First-principles data

We ran r2SCAN+rVV10 on a non-defective Ga-O bond near the Al2O3-on-GaN(0001) interface (0.1 Å into the amorphous Al2O3 from interface 1, the Ga face, (0001), of GaN against Al2O3, total charge 0, reaction: among the atoms of Ga-O + HF, a step that breaks Ga-O, Al-F, O-H and Al-F and forms Ga-F, O-H, O-Al and O-Al) (remark: one path at one site in one model; a more direct path may be much lower; not checked against measurements) and found that its energy of the transition state relative to the neutral site alone and HF in the gas is 0.72 eV.
When an ordinary near-interface As–As bond in Al2O3/In0.5Ga0.5As(001) (As-terminated substrate) (1.2 Å into the In0.5Ga0.5As from interface 2, the lower As-terminated (001) face of In0.5Ga0.5As against Al2O3, total charge 0, reaction: among the atoms of As-As + HF, a step that breaks As-H, As-As and Al-F and forms As-As, As-H, Al-O, Al-F, O-Al and Al-F) is calculated with HISS (remark: one path at one site in one model; a more direct path may be much lower; not checked against measurements), the energy of the transition state relative to the neutral site alone and HF in the gas is 0.46 eV.